Simulation summary

r²SCAN gives Ti-for-Al substitution at the CSL interface of RuAl(110) and 3C-SiC(111) (Si-terminated) (solute at its lowest-energy site, one per 1.64 nm², with SiC strained 0.8% and -1.3% to fit a 13:20 surface-cell match at 16.1° rotation) (remark: an idealized interface, with no sites tried inside the SiC; the host has moments that may be an artifact) a nearest Ru neighbor distance of the Ti solute of 2.57 Å, a nearest Al neighbor distance of the Ti solute of 2.91 Å, a Bader charge on the Ti solute atom of 1.49 e and a Voronoi cell volume of the Ti solute of 14.3 Å³.